Simulation summary

[ωB97X-D3(BJ)] gaseous ReO3H, name: hydridotrioxorhenium: Re-O distance (center to ligand) = 1.690 Å, Re-H distance = 1.670 Å, H-Re-O angle = 105 degrees, O-Re-O angle = 114 degrees
[ωB97X-D3(BJ)] gaseous Re(OH)2⁻, quintet, anion of: dihydroxorhenium: Re-O distance (center to ligand) = 2.012 Å, O-Re-O angle = 176 degrees
[ωB97X-D3(BJ)] gaseous ReO2Cl3⁻, doublet, anion of: trichlorodioxorhenium: Re-O distance (center to ligand) = 1.695 Å, shortest Re-Cl distance (center to ligand) = 2.318 Å, longest Re-Cl distance (center to ligand) = 2.379 Å, smallest Cl-Re-Cl angle = 87 degrees, largest Cl-Re-Cl angle = 174 degrees, smallest Cl-Re-O angle = 92 degrees
[PBE0-D3(BJ)] gaseous ReO3Cl: Re-O distance (centre to ligand) = 1.685 Å, Re-Cl distance (centre to ligand) = 2.223 Å, intrinsic atomic orbital charge on the central Re = 1.95 e, Bader charge on the central Re = 2.80 e